Computed values

a-Si3N4 surface at coverages of 4.3 nm⁻² for NH2 and 4.3 nm⁻² for NH, etch step (*N)2(*NH)Si(NH2) + H2O(g) → (*N)(*NH)Si(NH2)(OH) + *NH (H2O breaking the Si-N back bond (to *N)), initial d(Si-N) = 1.71, 1.71, 1.81, 1.85 Å at the reacting Si, 1.85 Å bond broken, cell area 1.16 nm² / HSE06-D3(BJ)//r²SCAN+rVV10 (remark: its edge-sharing tetrahedra may be unusually reactive; one patch of a glass that a learned potential made; one site of one small amorphous model; the surface is metastable, as it has a lower form) / calculated energy gap Eg of the thin slab with its surface states after reaction, before product desorption 4.69 eV